Computed values

Formula & Space group & Functional & Remark & Bulk modulus [GPa] \\
\hline
Hf5TaFe4 & No. 123 & PET-OMat-S (machine-learned potential) & - & 162 \\
SrMgZn2Ge2 & No. 164 & PBEsol & - & 56 \\
Co3Ag & No. 59 & r2SCAN & - & 132 \\
Sc3PdNi2 & No. 123 & PBEsol & - & 121 \\
In4SbP3 & P-43m & MACE-MPA-0 (machine-learned potential) & - & 59 \\
RuBiAs & No. 14 & PBEsol & - & 114 \\
Zr4PdAu & No. 123 & r2SCAN & - & 129 \\
MnIr4 & I4/m & PBEsol & not the ground state & 306 \\
Li2In4Bi2Se3S & No. 5 & PBEsol & - & 33 \\
Sc3PdO & No. 63 & PBEsol & - & 119 \\
Ti3MnO8 & No. 8 & r2SCAN & - & 199 \\
YU3Bi4 & Pm-3m & PET-OMat-S (machine-learned potential) & - & 56 \\
ScZrPtPd & No. 216 & PET-OMAD-S (machine-learned potential) & - & 144 \\
In2Ga2SSe3 & No. 156 & rVV10 & - & 30 \\
AgCuIn2S4 & I-42m & PBEsol & - & 70 \\
Rb3K2CuAs2 & No. 166 & PBEsol & - & 18 \\
CoAg2Cu3 & No. 164 & r2SCAN & - & 138 \\
CoPtZn2 & Fm-3m & PET-OMat-S (machine-learned potential) & - & 166 \\
In3GaAs4 & Pm-3m & r2SCAN & - & 75 \\
CdZnTe2 & P3m1 & MACE-MPA-0 (machine-learned potential) & - & 39 \\
Co3PtNi2 & No. 156 & PET-OMat-S (machine-learned potential) & - & 192 \\
ZnCdSn2Sb4 & No. 82 & LDA & - & 48 \\
FrRbO4 & No. 12 & PBEsol & - & 20 \\
Ba2Sr2Se3Te & I4/mmm & PET-OMAD-S (machine-learned potential) & - & 39 \\